Computed values

Ta diffusion in bulk hcp Ru | RPBE (remark: the same calculation in r2SCAN missed its lab check) | migration energy of the Ta–vacancy pair on Ru sites 2.18 eV